When BaNiCu2 in R-3m is calculated with PET-OMat-S (machine-learned potential) (remark: without LO-TO splitting), the highest Γ-point phonon frequency is 228 cm⁻¹.
We ran DFT-PBEsol on Tl2Cu2ZrS4 in C2/m (remark: without LO-TO splitting) and found that its highest Γ-point phonon frequency is 320 cm⁻¹.
When Fe3Ni7 in C2/m is calculated with PET-OMat-S (machine-learned potential) (remark: without LO-TO splitting), the highest Γ-point phonon frequency is 277 cm⁻¹.
When Ti3ZnAl2 in P4/mmm is calculated with DFT-PBEsol (remark: without LO-TO splitting), the highest Γ-point phonon frequency is 310 cm⁻¹.